Computed values

Formula	Symmetry	Case	Method	Remark	Result
orthorhombic LaYO3	Pnma	-2.4% biaxial strain in the (001) plane	GGA-PBEsol	without LO-TO splitting	highest zone-center phonon frequency 625 cm⁻¹
SrGa2O4	P21/m	-	r²SCAN	-	mean electron effective mass 0.33 electron masses
LaPtGe2Si	I4mm	on the lattice of LaNiGe2Si	r²SCAN	-	resistivity times mean free path, ρλ (along c) 39.20 10⁻¹⁶ Ω m²
Ti₃MnFe₂	P4/mmm	under an applied pressure of 2 GPa	r²SCAN	-	lowest optical phonon at the zone centre (negative if imaginary) 132.7 cm⁻¹
ZnHg3S4	Amm2	-	PET-OMAD-S (machine-learned potential)	-	formation energy -0.30 eV per atom
TiAgGa₂	P4/mmm	fixed ZrAgGa₂ cell	r²SCAN	-	mean distance to the nearest neighbour 2.886 Å; mean distance from the Ti site to its 12 nearest neighbours 2.917 Å
NbVRh₂Pt₂Zn₂	C222	-	HSE	-	density of states within about 0.4 eV of the Fermi level 0.283 states/eV per atom; spin polarisation near the Fermi level -5.07 %; shear modulus (Hill average) 90.67 GPa; Young's modulus (Hill average) 238.4 GPa; highest zone-centre vibration of the computed cell 265.2 cm⁻¹; largest spin moment on one atom 1.600 μB
Mg₂ZnCdIn₂	P4̄m2	-	optB88-vdW	doubtful: it includes the strain energy of another functional's geometry	energy of mixing from MgZnIn and MgCdIn in the F-43m structure -1.562 meV/atom